AgInSTe in I212121 was studied in N12, where its formation enthalpy equals -0.26 eV/atom.

Within PBEsol, K5CuO2Te in P4/mmm, No. 123 is found to have a Hill-averaged shear modulus GH of 11.32 GPa, a VRH Young's modulus of 29.46 GPa, an elastic tensor component C11 of 45.68 GPa, an elastic tensor component C12 of 9.17 GPa and an elastic tensor component C13 of 15.73 GPa.

Within PBEsol, Zn2Si2PAs3 in C2, No. 5 is found to have a cell volume per atom of 20.6 Å³ per atom.

cadmium telluride (+2% isotropic strain within the (111) plane) was studied in r2SCAN, where its strain energy equals 5.783 meV atom⁻¹ and its mean in-plane stress σ∥ (positive = tensile) equals 1.385 GPa.